With GGA-PBEsol, we obtain for ZnAl2O4 spinel (-1.5% uniaxial strain parallel to [111]) a minimum optical phonon frequency ω_min at the Γ point (imaginary modes negative) of 188.2 cm⁻¹, a mean high-frequency relative permittivity of 3.475, a n_∞ (orientational average) of 1.864 and a birefringence n_∥ − n_⊥ relative to the optic axis of -0.011. As measured, unstrained ZnAl2O4 (gahnite (spinel), Fd-3m) has a refractive index of 1.805 (at 589 nm, natural mineral).